{"compound": "interstitial O near the interface of amorphous Al2O3 on amorphous SiO2", "system": "2.0 Å into the amorphous Al2O3 from interface 1, bonded to 3 Al at charge +2, bonded to 4 Al at charge -2", "method": "HSE06", "remark": "one site in one model; a metastable level; the glass itself may hold the carrier; includes a wider rearrangement of the stack; not converged with the cell's size; an unsure charge correction; this method missed its lab check", "-1/-2 CTL referenced to the VBM of amorphous Al2O3 [eV]": 0.76, "trap level (-1/-2) below E_C of a-Al2O3 [eV]": 4.68, "-1/-2 CTL referenced to the VBM of amorphous SiO2 [eV]": 1.28, "trap level (-1/-2) below E_C of a-SiO2 [eV]": 6.19}